First-principles data

| Compound | Symmetry | Case | Theory | Remark | Result |
|---|---|---|---|---|---|
| Ti3Sn2Sb2(0 0 1) surface | #12 | 5.4-Å-thick slab | PBEsol | - | density of states within about 0.2 eV of the Fermi level 0.916 states/eV per atom |
| AuGaAl(11-20) surface | #166 | 4.3-Å-thick slab | PBE | doubtful | density of states within about 0.2 eV of the Fermi level 0.470 states/eV per atom |
| PtAu(11-20) surface | #187 | 7.0-Å-thick slab | WC | doubtful | density of states within about 0.2 eV of the Fermi level 0.750 states/eV per atom |
| B20 manganese silicide(0 0 1) surface | #198 | 9.0-Å-thick slab | PBEsol | - | density of states within about 0.2 eV of the Fermi level 0.582 states/eV per atom; spin polarisation near the Fermi level -35.40 %; largest spin moment on one atom 2.770 μB |
| FeRh2Sb(1 0 0) surface | #139 | 8.1-Å-thick slab | PBE | - | density of states within about 0.2 eV of the Fermi level 0.828 states/eV per atom; spin polarisation near the Fermi level -38.20 %; largest spin moment on one atom 3.083 μB |
| hcp strontium(10-10) surface | #194 | 14.5-Å-thick slab | PBE | - | density of states within about 0.2 eV of the Fermi level 1.432 states/eV per atom |
| fluorite-type PtAl2 | Fm-3m | - | rev-vdW-DF2 | - | density of states within about 0.2 eV of the Fermi level 0.399 states/eV per atom; mean Fermi velocity 9.863 10⁵ m/s |
| TiVMnCo(1 1 0) surface | #99 | 8.3-Å-thick slab | PBE | - | density of states within about 0.2 eV of the Fermi level 0.817 states/eV per atom; largest spin moment on one atom 0.002 μB |
| MnFeTe2 | P-3m1 | (10-10) surface, 14.4 Å film | PBE | doubtful | density of states within about 0.2 eV of the Fermi level 0.707 states/eV per atom; spin polarisation near the Fermi level -4.94 % |
| BaNbMnAs2 | #119 | - | PBEsol | - | density of states within about 0.2 eV of the Fermi level 0.491 states/eV per atom; spin polarisation near the Fermi level -25.90 %; largest spin moment on one atom 2.740 μB |
| titanium monosilicide | #65 | - | WC | - | density of states within about 0.2 eV of the Fermi level 0.565 states/eV per atom |
| face-centered cubic palladium | - | - | PBE | - | density of states within about 0.2 eV of the Fermi level 2.096 states/eV per atom; mean Fermi velocity 2.969 10⁵ m/s |
| Mo2CoS4 | #12 | - | PBE | - | density of states within about 0.2 eV of the Fermi level 0.514 states/eV per atom |
| V2CO(11-20) surface | #166 | 8.8-Å-thick slab | PBEsol | - | density of states within about 0.2 eV of the Fermi level 0.653 states/eV per atom |
| Si2CGe(11-20) surface | #160 | 5.2-Å-thick slab | PBE | - | density of states within about 0.2 eV of the Fermi level 0.314 states/eV per atom |
| FeNiAs4 | #166 | - | LDA | - | density of states within about 0.2 eV of the Fermi level 0.600 states/eV per atom |